Simulation summary

formula; symmetry; functional; density [g/cm³]; energy above competing phases [meV/atom]; cohesive energy [eV/atom]; states at Fermi level [per eV per atom]
Li4SrSi2; No. 166; DFT-r2SCAN; 2.02; 124; 2.71; 0.68